First-principles data

At the r²SCAN level, Sb substituting for Si (site 4 of 4) in Co5Ni3Si4 in Pm (1 in 8) shows a unit-cell parameter a of 4.930 angstrom, a unit-cell edge length b of 3.710 angstrom, a length of lattice vector c of 7.089 angstrom, an average of the 10 shortest interatomic distances from the doping site of 2.502 angstrom and a volume change per atom of 3.866 %.